We ran r2SCAN+rVV10 on RbMnUSe3 (Cmcm) and found that its μ0M is 0.13 T and its spin polarisation at the Fermi level is -100 %.